{"formula": "diamond cubic Si", "sg": "Fd-3m", "case": "Pt on Si's site, charge -1, spin 1/2, about C1 symmetry, nucleus: Si with 1 Pt at 2.34 Å and 3 Si at 2.34 to 2.38 Å, 2.34 Å from the atom with the most spin", "xc": "DD-PBE0 on HSE06 geometries", "remark": "not the lowest state that a search found; the ground state is unsure", "spin-up minus spin-down electron count in the atom's Voronoi cell [electrons]": 0.160}
{"formula": "bare (100) face of TiN vs. amorphous SiO2 with 4.1 OH per nm²", "case": "initial uptake of MoOCl4 after the inhibitor butylphosphonic acid (100 Pa; a layer with a one-molecule gap in each cell wherever it stays), precursor pressure of 10 Pa", "xc": "transition-state theory on r2SCAN+rVV10 (no better than guessing on published processes)", "remark": "this method missed its lab check on sticking probabilities; first steps on ideal surfaces, not a film's selectivity; one patch of a glass that a learned potential made; the slab has a lower form; this approach missed its lab check on selectivity; uptake on SiO2 is rough; uptake on TiN(100) may be too low", "log10(rate on TiN(100) / rate on SiO2) at 250 °C": 8.3, "log10(rate on TiN(100) / rate on SiO2) at 400 °C": 6.6, "log10(rate on TiN(100) / rate on SiO2) at 550 °C": 5.2}
{"formula": "gaseous GeMe3(SiCl3)", "case": "name: trimethyl(trichlorosilyl)germane", "xc": "binary-encounter-Bethe (BEB) theory on Hartree-Fock orbitals with an ωB97M-V threshold", "remark": "not checked against measurements", "peak total electron-impact ionisation cross-section [Å²]": 23.4, "electron energy at the ionization cross section maximum [eV]": 70}
{"formula": "interstitial H in amorphous In-Ga-Zn oxide (In:Ga:Zn = 1:1:2)", "case": "32 sampled sites that can trap electrons, Fermi level at the conduction band minimum", "xc": "DD-PBE0", "remark": "a learned potential made the glass", "percentage of sites whose stable charge state is +1 [%]": 84, "percentage of sites whose stable charge state is -1 [%]": 16}
{"formula": "dissociation of Ir(acac)2* into Ir(acac)* and acac* on the Ir(111) surface", "case": "acac: acetylacetonate", "xc": "harmonic transition-state theory on rev-vdW-DF2", "remark": "this method missed its lab check on barriers; the barrier may be too low, as DFT didn't follow the whole path; DFT didn't follow the whole path; the saddle is mainly another motion than the bond's breaking", "200 °C forward rate constant, log10(k/s⁻¹)": 5.5, "300 °C forward rate constant, log10(k/s⁻¹)": 7.2, "400 °C forward rate constant, log10(k/s⁻¹)": 8.4, "log10 of the backward rate constant in site⁻¹ s⁻¹ at 300 °C and unit coverages": 5.0}
{"formula": "bare Mo(110)", "case": "Ru atom (bonded to 6 C, and to 4 Mo of the surface) of intact adsorbed Ru(EtCp)2, coverage 0.89 per nm²", "xc": "PBEsol ΔSCF on r2SCAN+rVV10 geometries", "remark": "not checked against measurements; partly dissociated, with a bond stretched by over 18%; less sure for a transition metal in a compound", "core-level Ru 3d5/2 binding-energy shift (relative to Ru bonded to 10 C in gaseous Ru(EtCp)2, after adding the adsorbate-free surface's work function) [eV]": -1.07}
{"formula": "O at an interstitial site in amorphous In-Ga-Zn oxide (In:Ga:Zn = 3:1:1 at. ratio)", "case": "at a site where it rests at charge 0 as a peroxide ion, with O bonded to Zn at 2.00 Å, In at 2.19 Å, In at 2.21 Å, and O bonded to In at 2.33 Å, In at 2.42 Å, Zn at 2.50 Å, In at 2.55 Å", "xc": "DD-PBE0", "remark": "a learned potential made the glass; not checked against measurements, and a related check on crystals missed; a single hole may be bound too weakly; one site in one model", "charge-state transition level (0/-) under the CBM [eV]": 0.92, "charge-state transition level (-/2-) under the CBM [eV]": 1.22, "charge-state transition level (0/-) referenced to the VBM [eV]": 1.98, "charge-state transition level (-/2-) referenced to the VBM [eV]": 1.68}
{"formula": "HF-assisted hydrolysis of the Si–N bond in the silicon nitride cluster model Si(NH2)2F-NHSiH3 in aqueous solution", "case": "plus 3 explicit H2O, etchant conc. 1 M, proceeding associatively", "xc": "ωB97M-V/SMD//B3LYP-D4", "remark": "this method missed its lab check", "complexation free energy at 25 °C (reactant complex minus separated reactants) [kJ/mol]": 16.7, "first transition-state free energy referenced to the reactants at infinite separation (silicon–oxygen bond formation, 25 °C) [kJ/mol]": 28.9, "ΔG of the first intermediate (adduct) vs. separated reactants at 25 °C [kJ/mol]": -2.1, "ΔG(TS2, 3 H transfers) vs. separated reactants at 25 °C [kJ/mol]": 24.7, "ΔG(separated reactants → adduct Int2) at 25 °C [kJ/mol]": -19.3, "Gibbs free energy of TS3 (2 H transfers) relative to the separated reactants at 25 °C [kJ/mol]": -6.5}
{"formula": "gas-phase dissociation P2 → P + P", "case": "parent molecule: diphosphorus", "xc": "PBE0-D3(BJ)//ωB97X-D3(BJ)", "remark": "not checked against measurements", "bond cleavage energy at 0 K [eV]": 4.80}
{"formula": "bare (110) face of NiAl", "case": "Xe atom (no bond to the surface) of reacted XeF2 (split into Xe (with no bond to the surface) and 2 × F (on Al)), at a coverage of 1.08/nm²", "xc": "r2SCAN+rVV10", "remark": "other products may be lower", "vertical position with respect to the top non-H surface atom prior to adsorption [angstrom]": 3.8}
{"formula": "gaseous TaCl3(OtBu)", "case": "name: (tert-butoxo)trichlorotantalum", "xc": "ωB97M-V//ωB97X-D3(BJ)", "remark": "spin-contaminated", "anion relaxation energy (E_relaxed − E_neutral geometry) [eV]": -0.72}
{"formula": "bare Si(001)-2×1 surface", "case": "reaction C (adatom) + Si (top layer) → C (top layer) + Si (adatom) (an adatom's exchange into the top layer), 2.36 nm² slab cell", "xc": "RPBE//r2SCAN+rVV10", "remark": "not checked against measurements", "activation barrier [eV]": 0.87, "activation energy of the reverse reaction [eV]": 1.34}
{"formula": "loss of one H atom from adsorbed CH3C(C)CH to the Rh(111) surface, leaving CH3C(C)C* and H*", "xc": "optB88-vdW//rev-vdW-DF2", "remark": "the same calculation in rev-vdW-DF2 missed its lab check", "energy barrier for the surface reaction from the adsorbed initial state [eV]": 0.81}
{"formula": "molybdenum–lanthanum neutral-atom pair in isolation", "case": "lowest electronic state found, unrestricted calculation", "xc": "scalar-relativistic r2SCAN", "net number of unpaired electrons at 1.4 Å": 1, "net number of unpaired electrons at 1.5 Å": 1, "net number of unpaired electrons at 1.6 Å": 1, "net number of unpaired electrons at 1.8 Å": 1, "net number of unpaired electrons at 2 Å": 3, "net number of unpaired electrons at 2.2 Å": 3}
{"formula": "gaseous W(NH2)2", "case": "name: diamidotungsten", "xc": "B2GP-PLYP-D3(BJ)//ωB97X-D3(BJ)", "remark": "not checked against measurements; a ground state's spin is unsure; spin-contaminated", "EA_v [eV]": 0.62}
{"formula": "gaseous FeH2(CO)2", "case": "name: dicarbonyldihydridoiron", "xc": "ωB97M-V//ωB97X-D3(BJ)", "remark": "not checked against measurements; spin-contaminated", "first VDE of the corresponding monoanion [eV]": 2.21}
{"formula": "monoclinic zirconium oxide", "sg": "P21/c", "case": "nearest-neighbor V_O–N_O pair, charge -1, on the O site with 4 Zr at 2.15 to 2.27 Å, atom: O with 3 Zr at 2.03 to 2.17 Å and 1 N at 2.58 Å, 2.6 Å from the defect", "xc": "PBEsol ΔSCF on r2SCAN geometries", "remark": "such values missed their lab check", "ΔEB(O 1s) relative to the same site in the perfect lattice [eV]": -0.35, "O 1s binding energy minus its site-averaged value in the defect-free lattice [eV]": -0.58}
{"formula": "TiN(111) with a complete O monolayer at the would-be N positions and 1/3 ML of H bound to O", "case": "N atom (in NH3, which has no bond to the surface; bonded to 3 H; accepting an H bond from O) of reacted NH2 (turned into NH3 (with H from the slab, with no bond to the surface)), at a coverage of 1.08/nm²", "xc": "PBEsol ΔSCF on r2SCAN+rVV10 geometries", "remark": "not checked against measurements; an idealized termination; other products may be lower; a charge-transfer final state, so the main line may lie higher", "EB(N 1s) + Φ(adsorbate-free surface) − EB(N 1s of N bonded to 3 H in gas-phase NH3) [eV]": -1.32}
{"formula": "the reaction AlCl3F* → AlCl2F* + Cl* on Al-terminated RuAl(100)", "xc": "harmonic transition-state theory on optB88-vdW//rev-vdW-DF2", "remark": "the same calculation in rev-vdW-DF2 missed its lab check on barriers", "200 °C forward rate constant, log10(k/s⁻¹)": 10.9, "300 °C forward rate constant, log10(k/s⁻¹)": 11.3, "400 °C forward rate constant, log10(k/s⁻¹)": 11.5, "log10 of the backward rate constant in site⁻¹ s⁻¹ at 300 °C and unit coverages": 10.3}
{"formula": "gas-phase dissociative ionization e⁻ + CF3COMe → CF3 + CH3CO⁺ + 2 e⁻", "case": "parent molecule: 1,1,1-trifluoroacetone", "xc": "CCSD(T)//ωB97X-D3(BJ)", "minimum energy thermochemically required for the reaction at 0 K [eV]": 10.56}
{"formula": "beryllium–sodium neutral-atom pair in isolation", "case": "lowest electronic state found, unrestricted calculation", "xc": "scalar-relativistic r2SCAN", "⟨S^2⟩ at 0.6 Å separation": 0.75, "⟨S^2⟩ at 0.7 Å separation": 0.76, "⟨S^2⟩ at 0.8 Å separation": 0.76, "⟨S^2⟩ at 0.9 Å separation": 0.77, "⟨S^2⟩ at 1 Å separation": 0.77, "⟨S^2⟩ at 1.1 Å separation": 0.77}
{"formula": "zinc-blende Ge0.5Si0.5", "sg": "F-43m", "case": "gadolinium substitutional on germanium", "xc": "hybrid DFT (HSE06)", "remark": "not converged with the cell's size; a charge may not be stable; not checked against measurements", "zero-phonon energy for electron capture at a centre of charge 0 [eV]": 0.78, "reorganisation energy λ for electron capture by a centre of charge 0 [eV]": 0.26, "avg. phonon energy (e⁻ capture at q = 0) [meV]": 23, "HR factor S, lower limit (e⁻ capture, charge state 0)": 11.3, "classical electron capture barrier for charge state 0 [eV]": 0.27, "emission peak energy for radiative electron capture in charge state 0 [eV]": 0.53}
{"formula": "a-InGaZnO4", "case": "O atom (neighbours Ga at 1.84 Å (which has 4 O), In at 2.06 Å (4 O), In at 2.22 Å (6 O); 2.46 Å from the defect) at an O vacancy (charge +2; the missing O was bonded to 2 In and 1 Ga; nearest metals Ga at 2.1 Å, In at 2.5 Å, In at 2.5 Å, Ga at 2.6 Å and Ga at 3.3 Å)", "xc": "DFT (r2SCAN)", "remark": "such values missed their lab check; a learned potential made the glass", "¹⁷O QCC (C_Q) [MHz]": 5.47, "quadrupole asymmetry parameter η": 0.15}
{"formula": "monoclinic P21/c Hf0.5Zr0.5O2 with 18.8% cation-site La doping and 4.69% of O sites vacant for charge compensation", "case": "0 GPa, Hf13Zr13La6O61 quasirandom supercell, single configuration", "xc": "r2SCAN+rVV10", "effective coordination number around O": 3.1, "average first-shell bond length of O [angstrom]": 2.150}
{"formula": "gaseous CoO", "case": "name: cobalt monoxide", "xc": "ωB97M-V//ωB97X-D3(BJ)", "remark": "a ground state's spin is unsure", "anion relaxation energy (E_relaxed − E_neutral geometry) [eV]": -0.04}
{"formula": "β-Si3N4", "sg": "P63/m", "case": "Ti on Si's site, charge -1, spin 1/2, about Cs symmetry, nucleus: Si with 4 N at 1.73 to 1.74 Å, 4.58 Å from the atom with the most spin", "xc": "r2SCAN on HSE06 geometries", "remark": "the isotropic part lacks core polarization", "²⁹Si isotropic hyperfine coupling constant [MHz]": -12.3, "anisotropic HF interaction constant b for ²⁹Si (defined by A∥ = a + 2b) [MHz]": -0.74}
{"formula": "tungsten silicide (WSi2)", "sg": "I4/mmm", "case": "B_Si", "xc": "DFT (r2SCAN)", "point-defect relaxation volume from a 225-site supercell calculation [Å³]": -5.3, "d_min(defect–Si) [angstrom]": 2.38, "B defect-atom offset from the site center, Δr [angstrom]": 0.16, "Bader charge of the B defect atom [e]": -0.56}
{"formula": "loss of one H atom from adsorbed CHCOH to the Co(0001) surface, leaving CHCO* and H*", "xc": "r2SCAN+rVV10//rev-vdW-DF2", "remark": "not checked against measurements", "reaction energy E_rxn, non-interacting separate adsorbates [eV]": -0.31}
{"formula": "one NO molecule on free-standing pristine hexagonal bilayer SiO2", "case": "in its physisorption well on the way in", "xc": "rev-vdW-DF2 on r2SCAN+rVV10 geometries", "net spin moment [Bohr magnetons]": 1}
{"formula": "the gas-phase dissociative ionization e⁻ + NHBr2 → NHBr + Br⁺ + 2 e⁻", "xc": "PBE0-D3(BJ)//ωB97X-D3(BJ)", "remark": "not checked against measurements", "minimum energy thermochemically required for the reaction at 0 K [eV]": 13.34}
{"formula": "bcc W(110) / C54 TiSi2(001) junction", "case": "bottom → top, 11:4 surface cells, max. strain 1.7%, θ = 12° between close-packed rows of successive crystals, axes a < b < c", "xc": "DFT (r2SCAN)", "remark": "this method missed its lab check; an idealized interface", "work of adhesion between lower tungsten and upper TiSi2 [J/m²]": 4.32}
{"formula": "a-HfO2 (6.7 OH/nm²)", "case": "surface Hf atom (bonded to 6 O, and to O of the adsorbate; 3.2 Å below the adsorbate-free surface's top heavy atom) beside intact adsorbed iPrOH, at a coverage of 0.84/nm²", "xc": "r2SCAN+rVV10", "remark": "one small patch, and a learned potential made the glass", "shortest Hf–O bond length [angstrom]": 2.01, "maximum bond distance r_max(Hf–O) [angstrom]": 2.25, "Hf–O bond length to the adsorbate [angstrom]": 2.39}